First-principles data

When a neutral vanadium-on-Au antisite defect in Au₂Nb₂V (space group I4/mmm, tetragonal) (25-atom supercell) is calculated with optPBE-vdW, the density of states within about 0.4 eV of the Fermi energy is 0.883 states/eV per atom.

When Po₃Ra (space group P4/mbm, tetragonal) is calculated with PET-MAD-S 1.6 (machine-learned potential) (remark: without LO-TO splitting), the highest Γ-point phonon frequency is 96 cm⁻¹.

We ran HSE06 on an ultrathin sheet of CuC₃NH₄I and found that its calculated widest band gap in the vicinity of the Fermi level is 2.014 eV and its calculated occupied-unoccupied gap is 2.014 eV.

We ran MS-B86bl on Sb at the Ge position in Ge₂OSc₄ (space group I4/mmm, tetragonal) (1/10 substitution) (remark: doubtful: it includes the strain energy of another functional's geometry) and found that its energy of substitution is -0.1 eV.

We ran HSE06 on Sn at the As position in a sheet of AsCo₂Te₂ (1/7 substitution) (remark: doubtful) and found that its WF is 5.2 eV.

When the (11-20) surface of KBiSSe (space group R3m) (8.3 Å film) is calculated with HSE12s, the calculated band-gap energy is 2.6 eV.

We ran HSE06 on Br at the Te position (site 6 of 7) in CdHg₆Te₇ (space group Cm, monoclinic) (1/21 substitution) (remark: doubtful) and found that its energy of substitution is 0.1 eV.

When P at the N position (site 4 of 4) in CN₄VW₄ (space group P3m1, trigonal) (1/16 substitution) is calculated with HSE06 (remark: doubtful: it includes the strain energy of another functional's geometry), the energy of substitution is 1.0 eV.

We ran r2SCAN+rVV10 on CdSSe₂Sn₂ (space group I4/mmm, tetragonal) and found that its V/N is 25 Å3/atom.

We ran PET-OMat-S (machine-learned potential) on Ti5In4Ga (space group P4/mmm) and found that its V/N is 19 Å3/atom.

When Pb substituting for In (next to 1 P and 3 S) in In5P3S3 (space group Pm) (1 in 15) is calculated with r²SCAN, the total spin magnetic moment of the cell is 0.991 Bohr magnetons and the maximum local spin moment is 0.193 Bohr magnetons.

When the AsCuSe₂(100) surface (space group Pna2₁, orthorhombic) (3.8 Å slab) is calculated with HSE06, the calculated band-gap energy is 1.5 eV.

When Li₃PTe₄ (space group Pmn2₁, orthorhombic) is calculated with r²SCAN, the calculated band-gap energy is 1.2 eV.

We ran HSE06 on BFeIr (space group Fdd2, orthorhombic) (remark: doubtful: it includes the strain energy of another functional's geometry) and found that its E_form is -0.3 eV atom⁻¹.

We ran BEEF-vdW on a neutral Mg-on-Pd antisite defect (site 1 of 3) in Ba₂In₃MgPd₄ (space group P4̄m2, tetragonal) (30 atoms per supercell, pure elements as reference) (remark: doubtful: it includes the strain energy of another functional's geometry) and found that its energy of formation is 1.3 eV.

When Mg at the Sn position in SnTi₂ (space group P6₃/mmc, hexagonal) (1/12 substitution) is calculated with r²SCAN, the density of states within about 0.4 eV of the Fermi energy is 0.825 states/eV per atom.

When the (110) surface of Sc3Rh2Ag (space group P4/mmm) (6.8 Å film) is calculated with HSE06, the WF is 3.8 eV.

When the (11-20) surface of BaCuTeO6 (space group P312) (5.1 Å film) is calculated with PBEsol+DMFT, the largest long-lived d-shell local moment in the paramagnetic state is 0.041 Bohr magnetons, the maximum instantaneous local moment of a d shell is 0.816 Bohr magnetons and the quasiparticle mass renormalisation is 1.012.

When HfPdNi (space group I4mm) is calculated with mBEEF (remark: doubtful: it includes the strain energy of another functional's geometry), the E_form is -0.6 eV atom⁻¹.

When a neutral missing O atom (site 1 of 4) in BiK₃O₄ (space group P1̄, triclinic) (32 atoms per supercell, pure elements as reference) is calculated with PBEsol, the energy of formation is 1.5 eV.

When AgGaS₄Zn₂ (space group I4̄2m, tetragonal) is calculated with r²SCAN, the hole effective mass m_h* harmonically averaged over directions is 0.602 m₀.

We ran HSE03 on Pd at the Ni position (12-fold site) in Ni₇Ti₅ (space group P3̄m1, trigonal) (1/21 substitution) and found that its density of states within about 0.4 eV of the Fermi energy is 0.908 states/eV per atom.

When the MoSi₆TaW(110) surface (space group I4mm, tetragonal) (6.8 Å slab) is calculated with PBEsol, the γ_surf is 2.5 J/m2.

We ran PBEsol on Al₂As₃Ga (space group Cmc2₁, orthorhombic) and found that its E_form is -0.4 eV atom⁻¹.

We ran PBEsol on the CuNi₃(110) surface (space group P4/mmm, tetragonal) (5.2 Å slab) and found that its WF is 5.0 eV.

When Al₄Np (space group Imma, orthorhombic) is calculated with PBEsol (remark: not the ground state), the calculated band-gap energy is 0.0 eV.

When a neutral Cu-on-Ru antisite defect in Cu₂RuSc₄Zn (space group R3̄m, rhombohedral) (32-atom supercell) is calculated with HISS, the density of states within about 0.4 eV of the Fermi energy is 0.481 states/eV per atom.

When SbSe₄Ti (space group C2/m, monoclinic) is calculated with SevenNet-0 (machine-learned potential) (remark: doubtful: it includes the strain energy of another functional's geometry), the E_form is -0.7 eV atom⁻¹.

When Cu at the Mg position in Cl₃MgRb (space group Pm3̄m, cubic) (1/7 substitution) is calculated with PBEsol, the total spin magnetic moment of the cell is 1 Bohr magnetons and the maximum local spin moment is 0.531 Bohr magnetons.

We ran r²SCAN on AuCu₂Ti (space group Fm3̄m, cubic) (remark: doubtful: the cell and its end members may not have kept one structure) and found that its excess enthalpy over a mechanical mixture of P4/mmm AuCu and P4/mmm TiCu is -150.8 meV/atom.

When the (10-11) surface of Co2PtNi2 (space group R-3m) (4.4 Å film) is calculated with LDA (remark: doubtful: it includes the strain energy of another functional's geometry), the γ_surf is 2.9 J/m2.

We ran r²SCAN on a slab model of the (110) surface of AlAuTa₂ (roughly 8 Å in thickness, outermost Al sites occupied by In) and found that its density of states within about 0.2 eV of the Fermi energy is 0.668 states/eV per atom.